Computed values

PBEsol with the coupling to phonons run on B4 Ga1 Nb2 Ta1 [P-6m2, hexagonal] finished: Sommerfeld coefficient = 9.30 mJ/(mol K²)